Compound; Case; Method; Remark; Result
C-doped InN (P63mc, 2.78% of In sites substituted, 8.9×10²⁰ cm⁻³); neutral-dopant supercell, cell held at the pristine r2SCAN lattice, mirror-only site symmetry, spin-orbit coupling omitted; HSE06 on r²SCAN geometries; not checked against measurements; "band velocity renormalization v/v_undoped at the Fermi surface (corrected for Brillouin-zone folding) 0.90; Fermi-surface spectral weight of the unfolded band 79 %; C character of the band at the Fermi surface 2.3 %; contribution of the replaced host atom to the band at the Fermi surface before doping 1.1 %"
N-substituted 2H-MoS2 (P63/mmc, 1.56% of S replaced, N_N = 5.8×10²⁰ cm⁻³); bulk layered host at its undoped r2SCAN+rVV10 lattice constants, regularly spaced neutral dopants, without spin-orbit effects; r²SCAN on r²SCAN+rVV10 geometries; "not checked against measurements; the mass is rough, as the band is strongly mixed"; band velocity renormalization v/v_undoped at the Fermi surface (corrected for Brillouin-zone folding) 0.82
cubic SrTiO3 (Pm-3m) containing 1.0×10²¹ cm⁻³ substitutional Si on Ti sites (6.25% site fraction); periodic charge-neutral doping, pristine r2SCAN lattice constants, SOC not included; TASK on r²SCAN geometries; not checked against measurements; "conduction electron group velocity as a fraction of the undoped band's at the filling level for one electron per dopant atom, corrected for folding by the dopant superlattice 0.98; conduction-band unfolding weight at the nominal Fermi energy for one electron per impurity 80 %; Si character of the conduction band at the Fermi level corresponding to one electron per dopant 0.1 %; projected weight of the undoped conduction band on the atom to be replaced, at the level one electron per dopant would reach 6.1 %"
Zn2SnO4 (P4122) with substitutional W_Zn on 3.12% of Zn sites, 7.7×10²⁰ /cm³; neutral dopant in a periodic supercell, site coordinated by 6 O, undoped r2SCAN lattice parameters, site symmetry 2, without SOC; r²SCAN; not checked against measurements; "band velocity renormalization v/v_undoped at the Fermi surface (corrected for Brillouin-zone folding) 0.97; Fermi-surface spectral weight of the unfolded band 97 %; W character of the band at the Fermi surface 2.2 %; contribution of the replaced host atom to the band at the Fermi surface before doping 0.6 %"
heavily doped ZnTe (F-43m) with 1.56% substitution of Te by Sb ([Sb] = 2.8×10²⁰ cm⁻³); ordered neutral dopants, r2SCAN+rVV10 lattice parameters of the pristine host, spin-orbit coupling neglected; TASK on r²SCAN geometries; "not checked against measurements; its carriers are neither clearly free nor bound"; "ratio of doped to undoped valence-band velocity, folding-corrected, at the level for one hole per dopant 0.84; retained spectral weight of the unfolded valence band at the energy corresponding to one hole per dopant 67 %; antimony share of the valence band at the level one hole per dopant would reach 14 %; pre-doping valence-band weight on the substituted host atom at the energy reached by one hole per dopant 1.3 %"
1.4×10²¹ cm⁻³ S-doped GaAlAs2 (P-4m2 host, As-site dopant fraction 6.25%); ordered alloy, neutral dopants in a periodic supercell, undoped r2SCAN lattice parameters, without SOC; r²SCAN; not checked against measurements; "band velocity renormalization v/v_undoped at the Fermi surface (corrected for Brillouin-zone folding) 0.95; Fermi-surface spectral weight of the unfolded band 90 %; S character of the band at the Fermi surface 5.2 %; contribution of the replaced host atom to the band at the Fermi surface before doping 2.5 %"
1.5×10²¹ cm⁻³ Pb-doped Si3Ge (P-4m2 host, Si-site dopant fraction 4.17%); chemically ordered alloy, supercell of neutral dopants, mm2 dopant site with 2 Si and 2 Ge nearest neighbors, lattice constants from undoped r2SCAN, SOC not included; HSE06 on r²SCAN geometries; "not checked against measurements; another form is close in energy, and other methods may prefer it"; "conduction electron group velocity as a fraction of the undoped band's at the filling level for one electron per dopant atom, corrected for folding by the dopant superlattice 1; conduction-band unfolding weight at the nominal Fermi energy for one electron per impurity 95 %; Pb character of the conduction band at the Fermi level corresponding to one electron per dopant 4.6 %; projected weight of the undoped conduction band on the atom to be replaced, at the level one electron per dopant would reach 3.0 %"
InAlP2 (space group P-4m2) in which Ge replaces 6.25% of the In atoms (6.8×10²⁰ cm⁻³); ordered alloy, neutral dopants in a periodic supercell, undoped r2SCAN lattice parameters, without SOC; LAK on r²SCAN geometries; not checked against measurements; "conduction electron group velocity as a fraction of the undoped band's at the filling level for one electron per dopant atom, corrected for folding by the dopant superlattice 1.09; conduction-band unfolding weight at the nominal Fermi energy for one electron per impurity 78 %; Ge character of the conduction band at the Fermi level corresponding to one electron per dopant 5.6 %; projected weight of the undoped conduction band on the atom to be replaced, at the level one electron per dopant would reach 2.6 %"